PbPdF6 in #148, +2% (0001) biaxial strain by r2SCAN => frequency of the lowest Γ-point optical mode (negative values denote imaginary frequencies) 89.09 cm⁻¹, orientationally averaged electronic relative permittivity εr,∞ 3.482, directionally averaged long-wavelength refractive index 1.866